zinc blende beryllium sulfide (-2% uniaxial strain along [001]) was studied in PBEsol+D3(BJ)-ATM, where its average ε_∞ equals 5.444, its directionally averaged long-wavelength refractive index equals 2.333 and its birefringence (n_e − n_o) equals -0.019.
Within GGA-PBEsol, stannite-type GaZn2CuS4 (-0.75% uniaxial strain along [001]) (remark: doubtful) is found to have an average ε_∞ of 7.173 and a directionally averaged long-wavelength refractive index of 2.678.
Within GGA-PBEsol, potassium hexafluoropalladate(IV) (Fm-3m) is found to have an average ε_∞ of 2.377, a directionally averaged long-wavelength refractive index of 1.542, a birefringence (n_e − n_o) of 0.000 and a lowest Γ-point phonon frequency excluding acoustic modes (imaginary reported as negative) of 69.03 cm^-1.
Within PBE+U, magnesium titanate (I4/mcm) is found to have an average ε_∞ of 5.612, a directionally averaged long-wavelength refractive index of 2.369 and a birefringence (n_e − n_o) of 0.000. In the lab, MgTiO3 (geikielite (hexagonal), R-3) shows a refractive index of 2.19 (mean index).
ordered Sn0.75Si0.25O2 (Cmmm) (+2% uniaxial strain along [001]) was studied in GGA-PBE (remark: doubtful), where its average ε_∞ equals 4.655 and its directionally averaged long-wavelength refractive index equals 2.158.
TlScS2 (P63/mmc) (+1% biaxial strain in the (0001) plane) was studied in r²SCAN, where its average ε_∞ equals 8.093 and its directionally averaged long-wavelength refractive index equals 2.845.
Within GGA-PBE, rhombohedral KAsF6 (R-3) is found to have an average ε_∞ of 1.949, a directionally averaged long-wavelength refractive index of 1.396 and a birefringence (n_e − n_o) of 0.014.
Within GGA-PBEsol, Al4P3As (Amm2) (+2.4% uniaxial strain along [010], other dimensions held) (remark: doubtful) is found to have an average ε_∞ of 8.662 and a directionally averaged long-wavelength refractive index of 2.943.